{"formula": "CrFeO3", "sg": "R-3", "case": "Co substituting for Fe, 1 in 8", "xc": "r²SCAN", "unit-cell parameter a [Å]": 4.997, "lattice constant c [Å]": 13.60, "⟨d_NN⟩ (dopant site, 3-fold coordination) [Å]": 1.957, "relative change in volume per atom [%]": -0.371}